Calculated properties

## B2 PdCu (space group Pm-3m)
OFR2 results
near-Fermi-level density of states (DOS, window half-width ≈ 0.2 eV): 0.964 states/eV per atom
average v<sub>F</sub>: 3.144 10⁵ m/s

## Bi<sub>2</sub>Sn<sub>2</sub>Te<sub>5</sub> (space group Cm)
AM05 results
heat of formation: -0.2 eV/atom